Task: estimate the HSE06 result for Li5CSe2 [C2/m].
Answer: calculated energy band gap 3.5 eV